Simulation summary

Task: estimate the PET-OMat-S (machine-learned potential) result for trigonal Ti₃MoSi₂ [#164].
Answer: bulk modulus B0 160 GPa